rutile TiO$_{2}$, (101) film strained 25% of the way to the lattice of IrO2, space group P21/c, the ideal rutile cell's axes, single domain at 0 K and fixed strain | r²SCAN+rVV10 with PBEsol's Born charges and ε∞ (remark: this method missed its lab check; undoped rutile TiO2 comes out much too soft) | permittivity between fields of ±1 MV/cm (normal to the film): 268 | polarization induced by 1 MV/cm (normal to the film): 23.64 μC/cm² | energy density stored at 1 MV/cm (normal to the film): 10.19 J/cm³
perovskite-phase SrTiO$_{3}$ with 2 nitrogen substituted for oxygen and 1 oxygen vacancy for every 8 formula units, lowest arrangement found, stress-free, space group Pm, pseudocubic axes a ≤ b ≤ c, single domain at 0 K and fixed strain | r²SCAN+rVV10 with PBEsol's Born charges and ε∞ (remark: this method missed its lab check; functionals disagree on whether it's polar; the cell is polar, so this may be a frozen ferroelectric's response; omits the quantum motion that keeps real SrTiO3 non-polar) | permittivity between fields of ±1 MV/cm (along b): 140 | polarization induced by 1 MV/cm (along b, in the stiffer sense): 10.73 μC/cm² | energy density stored at 1 MV/cm (along b, in the stiffer sense): 4.41 J/cm³ | polarization induced by 1 MV/cm (along b, in the softer sense): 13.90 μC/cm² | energy density stored at 1 MV/cm (along b, in the softer sense): 4.48 J/cm³
BaTiO$_{3}$ perovskite, (111) film clamped to the lattice of SrRuO3, space group R3m, pseudocubic axes a ≤ b ≤ c, single domain at 0 K and fixed strain | PBEsol (remark: the same calculation in r2SCAN+rVV10 missed its lab check; the cell is polar, so this may be a frozen ferroelectric's response) | permittivity between fields of ±1 MV/cm (normal to the film): 64.0 | polarization induced by 1 MV/cm (normal to the film, in the stiffer sense): 4.54 μC/cm² | energy density stored at 1 MV/cm (normal to the film, in the stiffer sense): 2.18 J/cm³
Sr-site-substituted SrTiO$_{3}$ in the perovskite structure (1 Ba per 4 f.u.), (111) film at -2% biaxial strain, space group Pm, pseudocubic axes a ≤ b ≤ c, single domain at 0 K and fixed strain | r²SCAN+rVV10 with PBEsol's Born charges and ε∞ (remark: this method missed its lab check; functionals disagree on how polar it is; for one orientation of the dopants; seems to include a switch that may be irreversible; the cell is polar, so this may be a frozen ferroelectric's response; omits the quantum motion that keeps real SrTiO3 non-polar) | permittivity between fields of ±1 MV/cm (normal to the film): 299 | polarization induced by 1 MV/cm (normal to the film, in the stiffer sense): 14.78 μC/cm² | energy density stored at 1 MV/cm (normal to the film, in the stiffer sense): 5.45 J/cm³
TiO$_{2}$ in the anatase structure with Ti-site substitution of 1 Si per 8 f.u., (101) film at +2% biaxial strain, space group Cm, the ideal anatase cell's axes, single domain at 0 K and fixed strain | LDA (remark: the same calculation in r2SCAN+rVV10 missed its lab check) | permittivity between fields of ±1 MV/cm (normal to the film): 32.3 | polarization induced by 1 MV/cm (normal to the film, in the stiffer sense): 2.76 μC/cm² | energy density stored at 1 MV/cm (normal to the film, in the stiffer sense): 1.38 J/cm³
Nb-substituted BaTiO$_{3}$ perovskite (2 Nb replacing Ti, 1 Ba vacancy, 8-f.u. cell), lowest arrangement found, stress-free, space group Cm, pseudocubic axes a ≤ b ≤ c, single domain at 0 K and fixed strain | LDA (remark: the same calculation in r2SCAN+rVV10 missed its lab check; the cell is polar, so this may be a frozen ferroelectric's response) | permittivity between fields of ±1 MV/cm (along c): 78.9 | polarization induced by 1 MV/cm (along c, in the stiffer sense): 5.91 μC/cm² | energy density stored at 1 MV/cm (along c, in the stiffer sense): 2.75 J/cm³ | polarization induced by 1 MV/cm (along c, in the softer sense): 7.88 μC/cm² | energy density stored at 1 MV/cm (along c, in the softer sense): 3.93 J/cm³
TiO$_{2}$ in the rutile structure with Ti partially replaced by Y and V (1 and 1, respectively, in 8 formula units), lowest arrangement found, stress-free, space group Cm, the ideal rutile cell's axes a ≤ b, single domain at 0 K and fixed strain | PBEsol (remark: the same calculation in r2SCAN+rVV10 missed its lab check; functionals give different forms of the rutile cell; the cell is polar, so this may be a frozen ferroelectric's response; undoped rutile TiO2 comes out much too soft) | permittivity between fields of ±1 MV/cm (along c): 80.7 | polarization induced by 1 MV/cm (along c, in the stiffer sense): 6.87 μC/cm² | energy density stored at 1 MV/cm (along c, in the stiffer sense): 3.37 J/cm³ | polarization induced by 1 MV/cm (along c, in the softer sense): 7.23 μC/cm² | energy density stored at 1 MV/cm (along c, in the softer sense): 3.60 J/cm³
TiO$_{2}$ in the rutile structure with Ti partially replaced by In and Ta (4 and 4, respectively, in 8 formula units), lowest arrangement found, stress-free, space group P-421m, the ideal rutile cell's axes a ≤ b, single domain at 0 K and fixed strain | r²SCAN+rVV10 with PBEsol's Born charges and ε∞ (remark: this method missed its lab check; undoped rutile TiO2 comes out much too soft) | permittivity between fields of ±1 MV/cm (along b): 31.9 | polarization induced by 1 MV/cm (along b): 2.73 μC/cm² | energy density stored at 1 MV/cm (along b): 1.37 J/cm³